compound & symmetry & case & theory & remark & result \\
\hline
gas-phase dissociative ionization e⁻ + BH(tBu)2 → BH(tBu) + tBu⁺ + 2 e⁻ & - & - & B2GP-PLYP-D3(BJ)//ωB97X-D3(BJ) & not checked against measurements & thermochemical threshold energy at 0 K 10.60 eV \\
Bi substituting for Al at the Σ7 (321)[-111] symmetric tilt grain boundary in fcc Al & - & one Bi atom per 0.30 nm² of boundary, pulled along its normal at 0 K with the lateral lattice held, 52-site bicrystal 4.9 Å across at its narrowest with boundaries 14 Å apart, strain counted from the clean bicrystal's length, tension positive & PBEsol & not fully relaxed; a rearranged structure's, as it has already given way in part & normal stress (at 30% strain) 5.5 GPa; normal stress (at 33% strain) 5.6 GPa \\
interstitial H near the interface of amorphous Al2O3 on monolayer WSe2 & - & 0.4 Å into the monolayer WSe2 from interface 2, bonded to 1 O at charge +1, bonded to 1 Al at charge -1 & HSE06+D3(BJ) & one site in one model; shallow levels aren't counted; includes a wider rearrangement of the stack; its depth differs with its charge & stable charge with the Fermi level at the VBM of monolayer WSe2 1 e; stable charge with the Fermi level at the CBM of monolayer WSe2 -1 e \\
amorphous In-Ga-Zn-O (In:Ga:Zn = 1:4:1) & - & In atom (with a share of the trapped electrons; neighbours O at 2.20, 2.22, 2.26, 2.30 and 2.43 Å; nearest metal Ga at 2.76 Å; 2.92 Å from the defect) at interstitial H (charge -1; as a hydroxyl; nearest metals Ga at 2.4 Å, Zn at 2.4 Å, Ga at 2.5 Å, Ga at 2.5 Å and In at 2.8 Å) & r²SCAN & a learned potential made the glass; metals trap two of the electrons, and in HSE06 such forms are almost never as stable as charge +1 & gain of s electrons in the atom's sphere (relative to the same atom without the defect) 0.09 \\
β-Ga$_2$O$_3$($\bar{2}$01) capped with amorphous Al$_2$O$_3$ & - & O atom (bonded to 1 H at 0.96 Å and 3 Ga at 1.95 to 2.22 Å; bonded to the added H; 3.2 Å into the β-Ga2O3 from the interface) at interstitial H (charge +1; 4.0 Å into the β-Ga2O3 from the interface) in a stack & HSE06 ΔSCF & atoms' shifts narrowly missed their lab check; one small model of the interface; the glass has partly ordered & core-level O 1s binding-energy shift (relative to the same atom without the defect) 2.64 eV \\
tetragonal ordered Mg$_{0.5}$Zn$_{0.5}$Se & P$\bar{4}$m2, no. 115 & $\mathrm{Cr_{i}}$, an ordered alloy & r²SCAN+rVV10 with HSE06 band edges & a lower state may be missing & zero phonon line (electron capture at charge +2) 2.14 eV; relaxation energy (electron capture at charge +2) 0.67 eV; emission width at 300 K (electron capture at charge +2) 0.45 eV \\
amorphous SiO$_2$ with 4.1 OH/nm² & - & reaction O-H* + O-Ni(acac)* → (O)2Ni* + Hacac (later ligand exchange; following O-H* + Ni(acac)2 → O-Ni(acac)* + Hacac; the grafted Ni is bonded to one O, one OH and one Si of the surface), 1.45 nm² cell & RPBE//r²SCAN+rVV10 & not checked against measurements; a second program differs on some of this step's energies; a structure isn't fully relaxed; one patch of a glass that a learned potential made & reaction energy (to the adsorbed products, before desorption) 0.67 eV \\
a single Ru adatom on monolayer 1T-PtSe2 & - & - & rev-vdW-DF2 & the same calculation in r2SCAN+rVV10 missed its lab check on metal adatoms & adsorption energy from the free atom (negative if bound) -3.500 eV \\
C in a subsurface interstitial site below the Al-terminated (110) face of TiAl in the γ phase & - & indices of the four-atom cell, 1.5 C atoms/nm², most stable site up to 2.15 Å deep & rev-vdW-DF2 & this method missed its lab check on pure metals & absorption energy (C taken from gaseous CH4 minus 2 H2, negative if exothermic) 0.27 eV; energy relative to C on the surface -0.96 eV \\
wurtzite GaN & P63mc & B on Ga's site next to Mn on Ga's site, charge +2, Cs symmetry, local vibrational mode: the highest of 8 found about its light atoms & RPBE at r²SCAN's lattice & - & harmonic wavenumber 946 cm-1 \\
clean rutile GeO$_2$ (110) surface & - & ordered monolayer of the carboxylic acid C7H6O2 (R-COOH → RCOO* + H*, R = phenyl, H* on a surface anion) & BEEF-vdW on rev-vdW-DF2 geometries & this kind of calculation missed its lab check; sensitive to the slab's thickness & packing density with the lowest energy per molecule (out of 2.8, 3.74 and 4.2) 2.80 molecules/nm² \\
m-HfO$_2$ ($\bar{1}$11) slab in vacuum (P21/c, 6 cation layers) & - & with 2 H2O taken up on each face, doped with 1 La for Hf and 1 interstitial H per 44 Å² cell, dopants in the second cation layer & one-shot HSE06 on r²SCAN+rVV10 orbitals and geometries & not checked against measurements; sensitive to the arrangement of H; the k-mesh can miss a band edge & ionisation energy (face near the dopants) 7.05 eV; ionisation energy (far face) 7.30 eV; electron affinity (face near the dopants) 1.23 eV; electron affinity (far face) 1.48 eV; computed band gap (counting any surface states) 5.82 eV \\
TiCpCl3 adsorbed on Si/Ti-terminated Ti5Si3(0001) & - & - & rev-vdW-DF2 & the program warned about an electronic state & shortest bond from adsorbate Ti to surface Ti 3.38 Å; shortest bond from adsorbate Cl to surface Ti 2.38 Å; longest Ti-C bond length within the adsorbate 2.41 Å; longest C-C bond length within the adsorbate 1.43 Å; longest Ti-Cl bond length within the adsorbate 2.37 Å \\
amorphous In-Ga-Zn-O (In:Ga:Zn = 4:1:1) & - & 11 O atoms (those within 4 Å of the defect) at interstitial H (charge -1; as H on metal; nearest metals Ga at 1.6 Å, Zn at 1.8 Å, In at 2.5 Å, Zn at 2.7 Å and Ga at 3.1 Å) & r²SCAN & not checked against measurements; a learned potential made the glass; usually not the lowest form at this charge; includes a lasting rearrangement of the glass; without the cell's charged background, about 0.2 eV higher per unit of positive charge & mean initial-state O 1s binding-energy shift (relative to the same atoms without the defect) 0.06 eV \\
hydroxylated ($\bar{1}$11) surface of monoclinic HfO$_2$ with 2.3 terminal and 2.3 bridging OH groups per nm² & - & C atom (in C5CrO5; bonded to O and Cr; C-O 1.14 Å, C-Cr 1.93 Å; one of 4 alike) of the adsorbed product of the step Cr(CO)6 → Cr(CO)5* + CO, coverage 0.76 per nm² & r²SCAN+rVV10 & the product may have lower forms & height above the adsorbate-free surface's top heavy atom 2.6 Å \\
gas-phase dissociation Mo(acac)3 → Mo(acac)2 + acac & - & acac: acetylacetonato & PBE0-D3(BJ)//ωB97X-D3(BJ) & not checked against measurements & bond dissociation energy at 0 K 3.96 eV \\